DFT results

AgCuSnTe3 (P21/m), neutral Te-on-Ag antisite, 24-atom cell | r²SCAN (remark: doubtful: the cells may differ in a second way, such as a distortion that only some of them made, so their differences needn't come from the stated change) | maximum host-atom displacement: 0.418 Å
Y3Pt2AgIn3 (P31m, No. 157), neutral In self-interstitial (In_i), 27-atom cell | GGA-PBEsol | DOS within ~0.4 eV of E_F: 0.423 states/eV per atom
Co2Ni (110) surface (I4/mmm, No. 139), 5.2 Å film | r²SCAN | computed E_gap: 0.00 eV
HfTi2SiC4 (P3m1), (11-20) surface, 6.7 Å film | HSE | computed direct band gap: 1.559 eV